crystal & case & method & remark & shortest bond length O-H [Å] & longest bond length O-H [Å] & bond length O-Zn [Å] & shortest hydrogen-bond length from H to its acceptor (donated to O) [Å] \\
\hline
hydroxylated wurtzite ZnO(0001), with 5.6 bridging OH per nm² & surface O atom (bonded to 2 H and Zn; donating 2 H bonds to O; 0.6 Å above the adsorbate-free surface's top heavy atom) beside reacted Si2Cl6 (split into Cl5Si2 (on O) and Cl (on Zn)), coverage 0.92 per nm² & r²SCAN+rVV10 & the slab has an unscreened polarization field; other products may be lower & 0.98 & 1.00 & 2.04 & 1.70 \\